First-principles data

Compound, Symmetry, Method, Result
monoclinic W2(PO4)3, P21/c, r²SCAN+U, energy offset ΔE to the next same-spin valence band 0.00 eV
YAuAl4, Cmcm, r²SCAN, σ_abs/V for a small spherical nanoparticle in water at λ = 400–700 nm 10 μm²/μm³; σ_abs/V for a small spherical nanoparticle in water at λ = 700–1350 nm 4.0 μm²/μm³
HfZr2Ni3PdAs4, Pm, r²SCAN, Ni–As nearest-neighbor distance 2.37 Å; Pd–As nearest-neighbor distance 2.48 Å; Zr–As nearest-neighbor distance 2.60 Å; Hf–As nearest-neighbor distance 2.73 Å
Ba2RhGa3, P63/mmc, r²SCAN, Ba 5p PDOS per atom integrated over occupied states 5.9; DOS-weighted average of E − E_F over occupied Ba 5p states -13.84 eV; Rh 4d PDOS per atom integrated over occupied states 8.5; DOS-weighted average of E − E_F over occupied Rh 4d states -2.09 eV; Ga 4s PDOS per atom integrated over occupied states 1.3; DOS-weighted average of E − E_F over occupied Ga 4s states -5.87 eV
Sr2CdBiAs, Cmc21, r²SCAN shifted to the HSE06 gap with spin–orbit coupling, "calculated optical absorption onset relative to E_g 0.26 eV; energy at which direct absorption first reaches 10 per micrometre 1.90 eV; linear absorption coefficient (direct transitions, 589 nm) 15 per μm; maximum theoretical PV efficiency for a 0.5-micrometer-thick absorber (direct absorption only) 9.6 %"
rhombohedral Y4MgRuCu2, R-3m, r²SCAN, unscreened plasma frequency 4.04 eV; square root of the mean-square Fermi velocity 4.43 ×10⁵ m/s; interconnect figure of merit ρλ 14.1 ×10⁻¹⁶ Ω m²; lowest Drude plasma frequency 3.90 eV; maximum plasma energy ħω_p 4.11 eV; ρ × λ (best axis) 13.7 ×10⁻¹⁶ Ω m²
tetragonal NbPd9Ga2, P4/mmm, r²SCAN, Ga 4p PDOS per atom integrated over occupied states 1.9; DOS-weighted average of E − E_F over occupied Ga 4p states -3.82 eV
trigonal TlErCdCl6, P-31c, r²SCAN+rVV10, valence-band hole effective mass within the ab plane 1.9 mₑ; m_h* (∥ c) 0.86 mₑ
monoclinic BaSrPb2I8, P2/m, r²SCAN+rVV10, volume per atom 46.5 Å³/atom
hexagonal Ti10In3Sb3, P-62m, r²SCAN, heat of formation -0.37 eV/atom
monoclinic Li2Mg3Cl8, C2/m, r²SCAN, CBM effective mass 0.42 mₑ
tetragonal TaPd5Au2, I4/mmm, r²SCAN, principal component of the electric field gradient at the tantalum site -5.39 ×10²¹ V/m²; Ta-site field-gradient asymmetry parameter 0.00; magnitude of the Ta quadrupole coupling constant 413 MHz; highest nuclear quadrupole resonance frequency of tantalum 88.6 MHz
DyRu2SiC, Cmcm, r²SCAN, "mean ε2 over 800–2500 nm (interband only, no Drude term) 30"
monoclinic Rb2KUSe4, P2/m, r²SCAN+rVV10, volume per atom 33.2 Å³/atom
tetragonal HoOs2Si2, I4/mmm, r²SCAN, density of states at the Fermi level 0.51 per eV per atom
orthorhombic NbClF8, Pcca, r²SCAN+rVV10, energy separation between the two highest valence bands 0.00 eV